compound	symmetry	functional	imaginary dielectric function ε2 (interband only) at 0.5 eV	imaginary dielectric function ε2 (interband only) at 0.75 eV	imaginary dielectric function ε2 (interband only) at 1 eV	imaginary dielectric function ε2 (interband only) at 1.25 eV	imaginary dielectric function ε2 (interband only) at 1.5 eV	imaginary dielectric function ε2 (interband only) at 2 eV
Sc₃GaO	P6₃/mmc	DFT (r2SCAN)	28	24	24	24	20	12